{"formula": "AuCuPt₂", "sg": "P4mm, #99", "xc": "EAM (force field)", "bulk modulus B [GPa]": 198}
{"formula": "CSi₂Ti₆", "sg": "P6̄2m, #189", "xc": "HSE12s", "DOS within ~0.2 eV of EF [states/eV per atom]": 0.288}
{"formula": "Al₂InO₆Sc", "sg": "P3̄m1, #164", "case": "under 4 GPa pressure", "xc": "HSE06+BSE", "refractive index at 589 nm including excitonic effects": 1.987}
{"formula": "Ba₂Ga₃In₂Si₃", "sg": "C2, #5", "xc": "PBEsol", "average distance from Ga to its 4 nearest neighbors [Å]": 2.637, "average distance from Si to its 4 nearest neighbors [Å]": 2.666}
{"formula": "Cu₃Zr", "sg": "P6₃/mmc, #194", "xc": "HSE06", "formation energy from the elements [eV per atom]": -0.03}
{"formula": "KTaO3", "sg": "Pm-3m", "case": "started as P4mm", "xc": "HSE06+BSE", "refractive index at 589 nm including excitonic effects": 2.419, "measured": "refractive index 2.24 (cubic perovskite, at 633 nm, 298 K)"}
{"formula": "F₆SrTi", "sg": "Fm3̄m, #225", "xc": "PET-MAD-S 1.6 (machine-learned potential)", "average volume per atom [Å^3/atom]": 19.7}
{"formula": "Ge₁₁Sn₃", "sg": "R3m, #160", "xc": "r²SCAN", "lattice parameter a [Å]": 4.157, "lattice parameter c [Å]": 71.33, "ρ_calc [g/cm³]": 5.390, "mean distance to the closest neighbouring atom [Å]": 2.506}